First-principles data

- YBi$_2$O$_4$Cl (001) (P4/mmm, no. 123): r2SCAN VBM depth below vacuum 6.89 eV
- olivine-type Ca$_2$GeS$_4$ (121): r2SCAN VBM depth below vacuum 5.61 eV
- CaY$_2$S$_2$F$_4$ (001) (I4/mmm, no. 139): r2SCAN VBM depth below vacuum 6.93 eV
- CsLiZn$_3$O$_4$ (010) (Cm, no. 8): r2SCAN VBM depth below vacuum 4.74 eV
- platinum diselenide (PtSe$_2$) (R$\bar{3}$m, no. 166), (0001) surface plane: r2SCAN VBM depth below vacuum 5.58 eV
- BiMg$_2$O$_4$ (311) (Fd$\bar{3}$m, no. 227): r2SCAN VBM depth below vacuum 4.74 eV
- Mg$_2$Cd$_2$Te$_3$Se (101) (C2, no. 5): r2SCAN+rVV10 VBM depth below vacuum 5.94 eV
- In$_2$BiAs (110) (I$\bar{4}$2d, no. 122): r2SCAN+rVV10 VBM depth below vacuum 4.67 eV
- MgNb2O6 (P42/mnm), (110) surface: r2SCAN+rVV10 VBM depth below vacuum 7.51 eV
- NaAgGeO$_3$ (120) (P2$_1$2$_1$2$_1$, no. 19): r2SCAN VBM depth below vacuum 5.76 eV
- Al$_2$Si$_2$O$_7$ (11$\bar{1}$) (C2/c, no. 15): r2SCAN VBM depth below vacuum 8.33 eV
- CaBi2Se4 (R-3m), (0001) surface: r2SCAN+rVV10 VBM depth below vacuum 6.31 eV
- Ca$_2$HfO$_4$ (111) (Pbam, no. 55): r2SCAN VBM depth below vacuum 4.93 eV
- chalcopyrite cadmium tin phosphide (110) (I$\bar{4}$2d, no. 122): r2SCAN VBM depth below vacuum 5.48 eV
- Pb$_2$HfF$_8$ (001) (C2/m, no. 12): r2SCAN VBM depth below vacuum 7.12 eV
- ZnAl$_4$As$_4$Se (11$\bar{2}$0) (R3m, no. 160): r2SCAN VBM depth below vacuum 5.61 eV
- Zn$_2$AsN$_3$ (100) (Cmc2$_1$, no. 36): r2SCAN VBM depth below vacuum 5.72 eV
- NaTaSiO$_5$ (100) (C2/c, no. 15): r2SCAN VBM depth below vacuum 6.40 eV
- K$_2$AgP (100) (Cmcm, no. 63): r2SCAN VBM depth below vacuum 1.90 eV
- Sr$_5$Au$_2$O$_8$ (101) (I4/mmm, no. 139): r2SCAN VBM depth below vacuum 4.74 eV
- SrCa$_2$P$_2$ (0001) (P$\bar{3}$m1, no. 164): r2SCAN VBM depth below vacuum 3.08 eV
- Lu$_2$Cu$_2$O$_5$ (110) (Pna2$_1$, no. 33): r2SCAN VBM depth below vacuum 4.24 eV
- SnGeO$_4$ (010) (Cmmm, no. 65): r2SCAN VBM depth below vacuum 7.61 eV
- Na$_3$Ag$_3$W$_2$O$_6$F$_6$ (0001) (R$\bar{3}$, no. 148): r2SCAN+rVV10 VBM depth below vacuum 5.48 eV